When Mg3Ni2Si3 (Cmcm) is calculated with r2SCAN, the mean atoms-in-molecules (AIM) charge on Mg is 1.61 e, the mean atoms-in-molecules (AIM) charge on Ni is -1.10 e and the mean atoms-in-molecules (AIM) charge on Si is -0.88 e. When Li2InBr3 (P-4m2) is calculated with r2SCAN+rVV10, the average Bader volume of Li is 3.8 Å^3, the average Bader volume of In is 29.1 Å^3 and the average Bader volume of Br is 40.7 Å^3. When C16H28Mg3N2O24 (P-1) is calculated with r2SCAN+rVV10, the per-atom electron population of the occupied N(2p) states is 3.6, the occupied N 2p band center relative to the valence band maximum is -3.61 eV, the per-atom electron population of the occupied H(1s) states is 0.4, the occupied H 1s band center relative to the valence band maximum is -6.41 eV, the per-atom electron population of the occupied C(2p) states is 2.4 and the occupied C 2p band center relative to the valence band maximum is -4.91 eV. When A15 Ta3Ge is calculated with r2SCAN, the reflectance at 450 nm is 55 %, the reflectance at 550 nm is 55 %, the reflectance at 633 nm is 58 % and the reflectance at 650 nm is 58 %.